Simulation summary

Formula; Space group; System; Functional; Result
monoclinic MgLi2SiSe2S2; C2, No. 5; -; RS-DDH; theoretical electronic band gap 4.30 eV
tetragonal Mg2Cd3HgTe6; P-4m2, No. 115; neutral Va_Te center (site 2 of 3), 24-atom host supercell; M05-2X; "theoretical largest gap near EF 3.425 eV; theoretical energy separation between the highest filled and lowest empty states 3.425 eV"
orthorhombic MgZnSiO4; Pmc2_1, No. 26; neutral Va_Si center, 28-atom host supercell; DFT (r2SCAN); "mean outward NN displacement Δr around the defect 0.241 Å; largest host-atom relaxation distance 0.376 Å"
TaRhCoZn; I-4m2; neutral Co-on-Rh antisite, 32-atom cell; hybrid DFT (HSE06); electronic DOS in a window of about ±0.4 eV centered on the Fermi energy 0.265 states/eV per atom